Calculated properties

Task: estimate the SevenNet-l3i5 (machine-learned potential) result for Hf2O8SiSn (Immm, no. 71).
Answer: lowest ω_opt(Γ) (< 0 if imaginary) 69.91 cm-1

Q: What does MACE-MPA-0 (machine-learned potential) give for FeB-type HfSi (Pnma)?
A: The lowest ω_opt(Γ) (< 0 if imaginary) is 91.19 cm-1.

Q: What does HISS give for HfSiTi (P4/nmm, no. 129) (ε_[110] = +1.6%, uniaxial)?
A: The cell volume per atom is 17.2 A^3/atom.

Q: What does GGA-PBEsol give for NbCo2Cu (Fm-3m) (-0.75% biaxial strain in the (001) plane) (remark: without LO-TO splitting)?
A: The highest phonon wavenumber at q = 0 (without LO–TO splitting) is 254 cm-1.

Task: estimate the GGA-PBEsol result for O3SiZn (C2/m, no. 12).
Answer: electron effective mass m* 0.33 m₀

Q: What does PET-MAD-S 1.6 (machine-learned potential) give for Ge4HfNi4Ti2Zr (Pm, no. 6) (+1.12% shear, axes [010] and [001])?
A: The strain energy per atom is 0.628 meV per atom and the shear component of the stress tensor is 1.034 GPa.

Task: estimate the r²SCAN result for Mo2NbTaW8 (Cm, no. 8).
Answer: E_form -0.06 eV atom⁻¹

Task: estimate the WC result for ordered K0.5Rb0.5O (Imm2, no. 44) (remark: doubtful: it includes the strain energy of another functional's geometry).
Answer: E_form -1.07 eV atom⁻¹

Q: What does CHGNet 0.3.0 (machine-learned potential) give for ZnPd2Cu (Fm-3m) (-0.8% biaxial strain in the (110) plane)?
A: The cell volume per atom is 14.0 A^3/atom.

Task: estimate the MS-B86bl result for Ni5Pt (P-6m2, no. 187) (remark: doubtful: the cell isn't fully relaxed).
Answer: electronic DOS in a window of about ±0.2 eV centered on the Fermi energy 1.143 states/eV per atom, spin polarisation in the vicinity of the Fermi level -69.85 % and max. atomic spin moment m_s 0.851 μB

Q: What does N12 give for GeO4Zr (Cmmm, no. 65)?
A: The electron effective mass m* is 0.41 m₀.

Q: What does BLYP give for Ag3Tl2BiO6 (C2/m)?
A: The hole effective mass m_h* harmonically averaged over directions is 2.322 m₀.

Measurements on unstrained InN (P63mc) find a band gap of 0.69 eV.
Q: What does HSE give for rock-salt InN (Fm-3m, no. 225) (+1% strain along the [111] axis, no transverse cell relaxation)?
A: The calculated smallest direct gap is 1.795 eV, the strain energy per atom is 1.455 meV per atom and the uniaxial stress σ (positive in tension) is 3.716 GPa.

Q: What does GGA-PBEsol give for AgBiSCl2 (Cmcm)?
A: The K_0 is 48 GPa.

As measured, Se2Sn (P-3m1) has a formation enthalpy of -124.7 kJ/mol (298 K).
Q: What does RPA@r2SCAN give for CdI2-type Se2Sn?
A: The E_form is -0.43 eV atom⁻¹.

Q: What does r²SCAN give for Mg5O6Zn (P-4m2, no. 115) (P = 6 GPa)?
A: The relative volume change is -4.944 %.

Task: estimate the GGA-PBEsol result for C3NbSi2 (I-4m2, no. 119).
Answer: intrinsic resistivity at 300 K 94.3 μΩ·cm

Task: estimate the N12 result for CdCu2S4Ti (I-42m, no. 121) (remark: without LO-TO splitting).
Answer: highest phonon wavenumber at q = 0 (without LO–TO splitting) 417 cm-1

Q: What does HSE give for RuRh2Pt (I-4m2)?
A: The E_form is 0.02 eV atom⁻¹.

Task: estimate the B3PW91 result for P2Pd (C2/c, no. 15) (ε_[001] = -0.8%, uniaxial).
Answer: calculated smallest direct gap 1.850 eV

Task: estimate the GGA-PBEsol result for Sc3GeSe2 (Immm).
Answer: lowest ω_opt(Γ) (< 0 if imaginary) 103.0 cm-1

Task: estimate the Stillinger-Weber (force field) result for ordered CdSe0.25Te0.75 (Pm, no. 6).
Answer: lowest ω_opt(Γ) (< 0 if imaginary) 55.87 cm-1

Task: estimate the optB88-vdW result for Al2As3B3Sb2 (Imm2, no. 44) (remark: doubtful: it includes the strain energy of another functional's geometry).
Answer: E_form 0.15 eV atom⁻¹

Task: estimate the MACE-MPA-0 (machine-learned potential) result for Al3Ir2La (P6/mmm, no. 191).
Answer: single-crystal elastic constant C44 62.72 GPa, Poisson's ratio ν_H in the Hill approximation 0.293, longitudinal sound velocity v_l (polycrystalline) 4.650 km/s, transverse elastic wave velocity in the polycrystal 2.518 km/s and elastic Debye temperature θ_D 316.9 K